{"formula": "As1 Ca4 O1 Sb1", "sg": "I4mm", "xc": "DFT-PBEsol", "minimum optical phonon frequency ω_min at the Γ point (imaginary modes negative) [1/cm]": 87.83}
{"formula": "Al1 Cd1 Sb1 Se1", "sg": "R3m", "case": "-1% (0001) biaxial strain", "xc": "DFT-PBEsol", "minimum optical phonon frequency ω_min at the Γ point (imaginary modes negative) [1/cm]": 40.77}